DFT results

GaInAs₂ (Cmmm) was studied in DFT (PBEsol), where its alloy formation enthalpy from the P42/mnm parent compounds InAs and GaAs equals 12.29 meV/atom.
Within GFN1-xTB (tight binding), Ga₃InAs₄ (Amm2) is found to have an alloy formation enthalpy from the P42/mnm parent compounds InAs and GaAs of -126.4 meV/atom.